First-principles data

Crystal & Symmetry & System & Method & Remark & Result \\
\hline
Nb2Sn3 & Cmce & - & PBEsol & - & θD from the mean sound velocity 304.3 K \\
TiRh2 & Pnma & (001) facet, 15.6 Å thin film & HSE12s & - & WF 4.38 eV \\
ordered Cd0.2Hg0.8Se0.4Te0.6 & I-4m2 & (100) facet, 6.8 Å thin film & HSEsol & doubtful: it includes the strain energy of another functional's geometry & γ_surf 0.23 J/m2 \\
Sc4PdAu2Ga & R-3m & - & PBEsol & - & average DOS within approximately ±0.4 eV of the Fermi level 0.744 states/eV per atom \\
CuAu-ordered copper indium sulfide & - & Bi-for-S substitution, 1 in every 16 substituted & r²SCAN & - & a-axis lattice constant 3.961 Å; length of lattice vector c 5.567 Å; average distance from the dopant site to its 4 nearest neighbors 2.729 Å; relative variation of the volume per atom 2.925 % \\
CsRbAu2 & Fm-3m & Ba substituting for Cs, 1 in 8 & PBEsol & doubtful & calculated widest gap in the density of states around EF 0.260 eV \\
BaLaTe2 & R3m & neutral vacancy on the Ba sublattice, 28-atom supercell, referenced to the pure elements & r2SCAN+SOC & doubtful: it includes the strain energy of another functional's geometry & formation energy 1.67 eV \\
U2Rh2In & P4/mbm & neutral vacancy on the In sublattice, 30-atom supercell, referenced to the pure elements & r²SCAN & doubtful: it includes the strain energy of another functional's geometry & formation energy 2.38 eV \\
TaW4Mo & P-3m1 & (10-10) facet, 11.7 Å thin film & r²SCAN & - & γ_surf 3.73 J/m2 \\
Cd4SnSe5 & I4/mmm & (001) facet, 14.2 Å thin film & PET-OMat-S (machine-learned potential) & - & γ_surf 0.22 J/m2 \\
ordered Cd0.6Zn0.4S0.6Te0.4 & Cm & - & PBEsol & - & θD from the mean sound velocity 221.1 K \\
Y8Si3PTe4 & R-3m & Hf substituting for Y (next to 3 Si and 3 Te), 1 in 16 & r²SCAN & - & energy of substitution 1.37 eV \\
Co6Pd & R-3m & (11-20) facet, 3.8 Å thin film & PBEsol+DMFT & - & largest screened d-shell local moment in the paramagnetic phase 1.537 Bohr magnetons; largest instantaneous d-shell magnetic moment 1.864 Bohr magnetons; quasiparticle mass enhancement 3.645 \\
ZnTe & F-43m & Ir substituting for Zn, 1 in 16 & PBEsol & doubtful: the cell isn't fully relaxed & cell spin magnetic moment 1.889 Bohr magnetons; maximum atom-resolved spin moment 0.807 Bohr magnetons \\
PdNiCuGa & I-4m2 & Zn-for-Ga substitution, 1 in every 8 substituted & HSE06 & - & average DOS within approximately ±0.4 eV of the Fermi level 0.218 states/eV per atom \\
Ru3Ir & Imm2 & (100) surface, 4.1 Å film & r²SCAN & - & γ_surf 3.34 J/m2 \\